With r2SCAN, we obtain for AsCdGeP (space group I2$_1$2$_1$2$_1$, no. 24) (absolute temperature 300 K) a third- to second-order force ratio F$_3$/F$_2$ in percent at classical thermal displacements of 18, a Γ$_{4ph}$ as a percentage of Γ$_{total}$ for heat-carrying phonons of 12 and a percentage of lattice thermal conductivity from wave-like tunnelling of 1.
With r2SCAN, we obtain for scheelite-type scandium vanadate (space group I4$_1$/a, no. 88) (absolute temperature 300 K) a wavenumber below which vibrational modes carry 50% of the heat current of 112 cm^-1 and a wavenumber below which vibrational modes carry 90% of the heat current of 304 cm^-1.
With r2SCAN+rVV10, we obtain for Si2Se (space group Cmcm) (at 600 K) a median MFP of heat-carrying phonons of 22 nm, a median v$_g$ of heat-carrying phonons of 3.1 km s⁻¹ and a median phonon scattering time for heat-carrying modes of 6.8 ps.
With r2SCAN with spin–orbit coupling, we obtain for holes in GeRb$_2$S$_3$ (space group C2/m, no. 12) a maximum S²σ/τ at 300 K of 6.9 ×10¹⁰ W/(m K² s), a maximum S²σ/τ at 600 K of 10 ×10¹⁰ W/(m K² s) and a maximum S²σ/τ at 900 K of 12 ×10¹⁰ W/(m K² s).
With r2SCAN, we obtain for B$_2$NbO$_6$Rb (space group Pmn2$_1$, no. 31) a static k value of 10.1.
Calculations on Al$_2$Mg$_2$S$_3$Te$_2$ (space group P$\bar{3}$m1, no. 164) (absolute temperature 300 K) with r2SCAN+rVV10 yield a third- to second-order force ratio F$_3$/F$_2$ in percent at classical thermal displacements of 19, a Γ$_{4ph}$ as a percentage of Γ$_{total}$ for heat-carrying phonons of 9 and a percentage of lattice thermal conductivity from wave-like tunnelling of 5.
Calculations on Wadsley–Roth Nb$_{12}$O$_{33}$W with r2SCAN yield a 46 component of the elastic stiffness tensor in Voigt notation of 2.3 GPa.
With r2SCAN, we obtain for CaO$_6$Sc$_2$Ti (space group R3, no. 146) a maximum polar LO phonon wavenumber of 736 cm^-1.
Calculations on Ga4SnO8 (space group C2/m) with r2SCAN yield an average on-site force constant of Ga of 319 N/m, an average on-site force constant of Sn of 461 N/m and an average on-site force constant of O of 255 N/m.
Calculations on GeO$_8$Zr$_3$ (space group I$\bar{4}$2m, no. 121) with r2SCAN yield a bandgap temperature coefficient dE_g/dT at 300 K of -0.75 meV/K, an energy gap shift due to zero-point motion of -524 meV, a band gap renormalization at 300 K of -640 meV, an E$_g$(300 K) − E$_g$(0 K) of -116 meV and an orientationally averaged clamped-ion permittivity of 4.80.
With r2SCAN, we obtain for NNiOSc (space group P4/mmm, no. 123) a vibrational Helmholtz free energy at 50 K of 63 meV atom⁻¹, a vibrational Helmholtz free energy at 100 K of 62 meV atom⁻¹, a vibrational Helmholtz free energy at 200 K of 54 meV atom⁻¹, a vibrational Helmholtz free energy at 298 K of 39 meV atom⁻¹, a vibrational Helmholtz free energy at 600 K of -45 meV atom⁻¹ and a vibrational Helmholtz free energy at 1000 K of -213 meV atom⁻¹.
Calculations on Cl$_3$KTc (space group C2/c, no. 15) with r2SCAN and r2SCAN+rVV10 yield a clamped-ion dielectric permittivity ε(∞) of 3.50, an ε$_0$ − ε$_∞$ of 5.22, a n of 1.87, a Δn of 0.125, a reflectance in the transparent region below the gap of 0.092 and an electronic polarizability of 13.3 Å³ per formula unit.
With r2SCAN, we obtain for SrCa3(CO3)4 (space group R32) (remark: signs depend on the cell's orientation) a second-order NLO tensor element d$_{11}$ of 1.40 pm/V.
Calculations on electrons in Ca2GaGeN (space group P21/m) with HSE06 with spin–orbit coupling yield a 600 K Seebeck coefficient when doped to 1e+18 carriers per cubic centimeter of 25 uV/K, a 600 K Seebeck coefficient when doped to 1e+19 carriers per cubic centimeter of -405 uV/K, a 600 K Seebeck coefficient when doped to 1e+20 carriers per cubic centimeter of -249 uV/K and a 600 K Seebeck coefficient when doped to 1e+21 carriers per cubic centimeter of -83 uV/K.
Calculations on epsilon-silver vanadium oxide with r2SCAN yield a mean CLTE (100 K) of 12.4 10⁻⁶/K, a mean CLTE (200 K) of 16.3 10⁻⁶/K, a mean CLTE (300 K) of 17.7 10⁻⁶/K, a mean CLTE (400 K) of 18.3 10⁻⁶/K and a mean CLTE (500 K) of 18.6 10⁻⁶/K.
With r2SCAN, we obtain for bikitaite (LiAlSi$_2$O$_6$·H$_2$O) (space group P1, no. 1) a mean atomic volume of 11.3 Å3/atom.